Computed values

[DFT-PBE] RhCo2 in P-3m1, (10-10) surface, 4.5 Å film: average nearest-neighbor distance = 2.422 Å, film thickness (nucleus to nucleus) = 3.290 Å, shortest interatomic distance d_min = 2.368 Å
[DFT-PBE] B35 iron germanide (10-10), 7.2 Å thin film: average nearest-neighbor distance = 2.435 Å, film thickness (nucleus to nucleus) = 5.556 Å, shortest interatomic distance d_min = 2.419 Å
[DFT-r2SCAN] Zn3SeTe2 in P3m1, (11-20) surface, 4.3 Å film: average nearest-neighbor distance = 2.476 Å, film thickness (nucleus to nucleus) = 2.731 Å, shortest interatomic distance d_min = 2.376 Å
[DFT-PBEsol] Sc2CuGeN4 (11-20) in #187, 5.1 Å thin film: average nearest-neighbor distance = 1.917 Å, film thickness (nucleus to nucleus) = 4.052 Å, shortest interatomic distance d_min = 1.792 Å
[DFT-r2SCAN] MgCd2SeTe2 in P3m1, (11-20) surface, 4.5 Å film: average nearest-neighbor distance = 2.645 Å, film thickness (nucleus to nucleus) = 3.008 Å, shortest interatomic distance d_min = 2.491 Å
[DFT-PBEsol] BaTl2 (10-10) in #194, 4.5 Å thin film: average nearest-neighbor distance = 3.177 Å, film thickness (nucleus to nucleus) = 2.594 Å, shortest interatomic distance d_min = 2.871 Å
[DFT-PBEsol] chalcopyrite copper gallium diselenide (1 1 0), 7.9 Å thin film: average nearest-neighbor distance = 2.362 Å, film thickness (nucleus to nucleus) = 6.670 Å, shortest interatomic distance d_min = 2.309 Å
[DFT-PBE] beta-iron monoboride (0 0 1), 6.0 Å thin film: average nearest-neighbor distance = 1.901 Å, film thickness (nucleus to nucleus) = 4.931 Å, shortest interatomic distance d_min = 1.670 Å
[DFT-PBEsol] zinc metastannate (0 0 1) in #12, 11.8 Å thin film: average nearest-neighbor distance = 1.945 Å, film thickness (nucleus to nucleus) = 10.57 Å, shortest interatomic distance d_min = 1.867 Å
[r²SCAN+D3(BJ)] MoTeSe in #12, atomically thin sheet, thickness of 2 layers: average nearest-neighbor distance = 2.590 Å, z_max − z_min of the atomic positions = 10.61 Å, average interlayer spacing = 6.863 Å
[DFT-PBEsol] NbVN2 (11-20) in #156, 4.6 Å thin film: average nearest-neighbor distance = 1.881 Å, film thickness (nucleus to nucleus) = 3.285 Å, shortest interatomic distance d_min = 1.828 Å
[DFT (LDA)] InAl2BSb4 (11-20) in #160, 4.2 Å thin film: average nearest-neighbor distance = 2.456 Å, film thickness (nucleus to nucleus) = 3.011 Å, shortest interatomic distance d_min = 2.164 Å